{"formula": "orthorhombic In3Al2AsSb4", "sg": "Imm2, orthorhombic", "case": "neutral Sb on the In site (site 3 of 3), relative to the pure elements, supercell of 30 atoms", "xc": "DFT (LDA)", "remark": "doubtful: it includes the strain energy of another functional's geometry", "formation energy E_f [eV]": 1.4}
{"formula": "Cu2Cr3SbS8", "sg": "R-3m", "case": "neutral S interstitial, 28-atom cell, from the pure elements", "xc": "DFT-PBEsol", "formation energy E_f [eV]": 1.9}